DFT results

crystal, system, theory, remark, distance from the attacked Al to the leaving O [Å], distance from the attacked Al to the molecule's O [Å], distance from the molecule's O to the transferred H [Å], distance from the leaving O to the transferred H [Å]
amorphous LaAlO3, "reaction Al-O + CH3OH → Al-OCH3 + H-O of one molecule with one Al-O bond, at one 1.72 Å bond picked for a low transition state, with the attacked Al bonded to 4 O, and the leaving O to 1 Al and 2 La at angles of 103° and 143° to the bond, in the product", r2SCAN+rVV10, a learned potential made the glass; other bonds change too; the attacked bond doesn't fully break, 1.86, 1.88, 3.37, 0.97